DFT results

Na₄Be₄As₃P in #44; r2SCAN meta-GGA; average high-frequency dielectric constant: 6.933; long-wavelength refractive index n∞ averaged over polarisation directions: 2.633
NaLi3O2 in Pn-3m; DFT-LDA; average high-frequency dielectric constant: 2.917; long-wavelength refractive index n∞ averaged over polarisation directions: 1.708; ne − no: 0.000
Tl₂ZrCl₄Br₂ in #12; SOGGA; average high-frequency dielectric constant: 4.126; long-wavelength refractive index n∞ averaged over polarisation directions: 2.031
BaSeWO₆ in #143; DFT-LDA; average high-frequency dielectric constant: 3.933; long-wavelength refractive index n∞ averaged over polarisation directions: 1.983; ne − no: -0.338
RbCaH2F in P4/mmm, +0.8% uniaxial strain along [100]; DFT-LDA; average high-frequency dielectric constant: 2.923; long-wavelength refractive index n∞ averaged over polarisation directions: 1.710
BaCa2PAs in P4mm; r2SCAN meta-GGA; average high-frequency dielectric constant: 5.726; long-wavelength refractive index n∞ averaged over polarisation directions: 2.393; ne − no: -0.018
Ga₂Y₂BN₅ in #44; DFT (PBEsol) (remark: doubtful); average high-frequency dielectric constant: 7.559; long-wavelength refractive index n∞ averaged over polarisation directions: 2.749
Cs₄TeSeS₄ in #8; N12 (remark: doubtful); average high-frequency dielectric constant: 4.253; long-wavelength refractive index n∞ averaged over polarisation directions: 2.062
LaAuOS in Cmme; DFT (PBEsol) (remark: doubtful); average high-frequency dielectric constant: 9.358; long-wavelength refractive index n∞ averaged over polarisation directions: 3.059
tin monocarbide (SnC) in #156, biaxial ε∥ = +1.6%, (0001) plane; r2SCAN+D3(BJ)-ATM (remark: doubtful); average high-frequency dielectric constant: 9.782; long-wavelength refractive index n∞ averaged over polarisation directions: 3.128
SrCa₂O₃ in #71; AK13; average high-frequency dielectric constant: 3.333; long-wavelength refractive index n∞ averaged over polarisation directions: 1.825
GaHBr in Immm; DFT (PBEsol); average high-frequency dielectric constant: 4.931; long-wavelength refractive index n∞ averaged over polarisation directions: 2.221
AgHg₂BS₄ in #31; DFT (PBEsol) (remark: doubtful); average high-frequency dielectric constant: 9.523; long-wavelength refractive index n∞ averaged over polarisation directions: 3.086
Al₂Se₅ in #87, -1% axial strain in the [100] direction; r2SCAN+D4; average high-frequency dielectric constant: 8.295; long-wavelength refractive index n∞ averaged over polarisation directions: 2.880
In3AlO6 in R-3; DFT (PBEsol); average high-frequency dielectric constant: 4.459; long-wavelength refractive index n∞ averaged over polarisation directions: 2.112
yttrium disulfide (YS₂) in #12; r2SCAN+D3(BJ); average high-frequency dielectric constant: 6.215; long-wavelength refractive index n∞ averaged over polarisation directions: 2.493
AlBiO₃ in #12; r2SCAN+D3(BJ); average high-frequency dielectric constant: 4.995; long-wavelength refractive index n∞ averaged over polarisation directions: 2.235
Ba₂WO₅ in #62, +2.4% axial strain in the [100] direction; r2SCAN+D3(BJ); average high-frequency dielectric constant: 4.177; long-wavelength refractive index n∞ averaged over polarisation directions: 2.044
Ag₂SbAlTe₄ in #82; r2SCAN+D3(BJ)-ATM (remark: doubtful); average high-frequency dielectric constant: 10.74; long-wavelength refractive index n∞ averaged over polarisation directions: 3.277
MgHgTe2 in I-42d, at 2 GPa; EV93; average high-frequency dielectric constant: 7.592; long-wavelength refractive index n∞ averaged over polarisation directions: 2.755
Mg₃HgS₂Se₂ in #160; DFT-LDA (remark: doubtful); average high-frequency dielectric constant: 5.785; long-wavelength refractive index n∞ averaged over polarisation directions: 2.405
Cs2SnBrCl3I2 in Fmm2, +3% biaxial strain in the (100) plane, other dimensions held; r2SCAN meta-GGA; average high-frequency dielectric constant: 3.071; long-wavelength refractive index n∞ averaged over polarisation directions: 1.752
Ba₃SrNb₂O₉ in #164; r2SCAN meta-GGA; average high-frequency dielectric constant: 4.227; long-wavelength refractive index n∞ averaged over polarisation directions: 2.056; ne − no: -0.082
Sc₂InGa₂N₅ in #107; DFT (PBEsol) (remark: doubtful); average high-frequency dielectric constant: 10.69; long-wavelength refractive index n∞ averaged over polarisation directions: 3.269
Cs₃BS₂O in #6; HLE16; average high-frequency dielectric constant: 1.992; long-wavelength refractive index n∞ averaged over polarisation directions: 1.412
SrAl₂C₂ in #164; AK13; average high-frequency dielectric constant: 7.967; long-wavelength refractive index n∞ averaged over polarisation directions: 2.823; ne − no: 0.111
ditantalum pentoxide (Ta₂O₅) in #65, biaxial ε∥ = +2.4%, (010) plane; DFT-LDA; average high-frequency dielectric constant: 5.759; long-wavelength refractive index n∞ averaged over polarisation directions: 2.400; vs experiment: unstrained Ta2O5 (phase not stated): electronic permittivity = 4.84 (from refractive index squared), refractive index = 2.24 (single crystal, at 514.5 nm)
Mg₃Sb₂O₈ in #166; r2SCAN+D3(BJ); average high-frequency dielectric constant: 3.436; long-wavelength refractive index n∞ averaged over polarisation directions: 1.854; ne − no: 0.057
PbMg₄SeTe₄ in #139; r2SCAN meta-GGA (remark: doubtful); average high-frequency dielectric constant: 9.521; long-wavelength refractive index n∞ averaged over polarisation directions: 3.086
Zn₃SeTe₂ in #25; DFT (PBEsol) (remark: doubtful); average high-frequency dielectric constant: 8.696; κl,avg (300 K): 10.03 W/m-K; average κL at 300 K (isotopically pure): 10.33 W/m-K; long-wavelength refractive index n∞ averaged over polarisation directions: 2.949
MgZnSe₂ in #33; AK13; average high-frequency dielectric constant: 4.471; long-wavelength refractive index n∞ averaged over polarisation directions: 2.115
barium fluosilicate (BaSiF₆) in #225, biaxial ε∥ = +1.5%, (001) plane; r2SCAN+D3(BJ); average high-frequency dielectric constant: 1.735; long-wavelength refractive index n∞ averaged over polarisation directions: 1.317; ne − no: 0.003